Computed values

formula & symmetry & system & functional & remark & formation energy [eV/atom] & lab value \\
\hline
WC-type tantalum mononitride & - & - & DFT (LDA) & - & -1.63 & TaN (hexagonal): formation enthalpy = -251 kJ/mol (298 K) \\
MoCoSi & F-43m & - & DFT-PBEsol & - & -0.25 & - \\
YPtMn & Pmma & - & DFT (LDA) & not the ground state; doubtful: it includes the strain energy of another functional's geometry & -0.38 & - \\
Ni5Si & P-62m & - & DFT-PBEsol & - & -0.33 & - \\
Cd2SiTe4 & I-42m & - & MACE-MPA-0 (machine-learned potential) & - & -0.30 & - \\
MoWCoNi2Si4 & C2 & C2 order with 0% unlike pairs & DFT-r2SCAN & - & -0.07 & - \\
Au3Cu2 & R-3m & - & PET-OMAD-S (machine-learned potential) & - & 0.03 & - \\
CrP2 & P63/mmc & - & mBEEF & - & -0.17 & - \\